Formula  System  Theory  Remark  Result
Si  Be_Si defect, [defect] = 1×10²⁰ cm⁻³, q = -2, ignoring scattering from mobile carriers  r2SCAN + T-matrix and Boltzmann transport  this method missed its lab check on dopants that give free carriers  drop in κ_lat at room temperature 19 %; extra thermal resistivity at room temperature 1.4 m K/kW
reaction IrCp(CO)2* + O* → Ir(CO)2* + cyclo[CH(O)CHCHCHCH]* on Ir(211)  -  harmonic transition-state theory on r2SCAN+rVV10//rev-vdW-DF2  the same calculation in rev-vdW-DF2 missed its lab check on barriers; a much lower path may exist; only an estimate, as no saddle converged  log10 of the reverse rate constant in s⁻¹ at 300 °C, per site at unit coverages -8.7
gas-phase reaction P(NMe2)3 → PH(NMe2)2 + MeN=CH2  -  PBE0-D3(BJ)  not checked against measurements  ΔrH(298 K) 122.1 kJ mol⁻¹; entropy of reaction at 298 K and 1 bar 181 J/(mol K)
CH3OH(a) → CH3(a) + OH(a) on the platinum (111) surface  -  rev-vdW-DF2  not checked against measurements  energy of reaction with all species adsorbed separately 0.23 eV
reaction cyclo[CH(SiCl3)CHCHCHCH]* → cyclo[CH(SiCl2)CHCHCHCH]* + Cl* on Si-terminated C49-TiSi2(021) (axes a < c < b)  -  r2SCAN+rVV10//rev-vdW-DF2  not checked against measurements  energy of reaction with all species adsorbed separately -0.74 eV
cleavage of the Si–N bond in the silicon nitride model cluster Si(NH2)3-NHSiH3 by aqueous OH⁻ in the presence of N(CH3)4⁺  associative mechanism, 3 additional explicit waters, preformed etchant complex at 1 mol/L  ωB97M-V/SMD//B3LYP-D4  this method missed its lab check; ωB97M-V's Si-N barriers are far below those from measured etch rates  gas-phase electronic term ΔE‡_gas of the Gibbs energy of activation at 25 °C -29.5 kJ mol⁻¹; implicit-solvent correction to the activation free energy at 25 °C 34.1 kJ mol⁻¹; contribution of the zero-point energy change to the free energy of activation at 25 °C 10.5 kJ mol⁻¹; ΔH_therm contribution to ΔG‡(25 °C) -2.0 kJ mol⁻¹; activation entropy term −TΔS‡ at 25 °C 58.5 kJ mol⁻¹
pristine (-111) facet of m-HfO2  surface Hf atom (bonded to 5 O, and to 2 F of the adsorbate; 0.8 Å below the adsorbate-free surface's top heavy atom) beside reacted WF6 (split into F5W (on Hf and O) and F (on Hf)), 0.76 nm⁻² coverage  HSE06 ΔSCF on r2SCAN+rVV10 geometries  its lab check passed, but had no case like this; other products may be lower; less sure for a transition metal in a compound  Hf 4f7/2 CLS relative to the substrate component 0.65 eV
β-Si3N4(0001) terminated by 6.0 NH2 and 6.0 NH per nm², after substitution of 6.0 NH2 per nm² by Br  reaction NH2(surface) + HBr(g) → Br(surface) + NH3(g), 1.50 nm² surface cell  HSE06//r2SCAN+rVV10  not checked against measurements  mean ΔE_rxn from zero up to this coverage -0.24 eV; ΔE_r averaged over the coverage interval starting at 4.0 nm⁻² and ending at this coverage -0.11 eV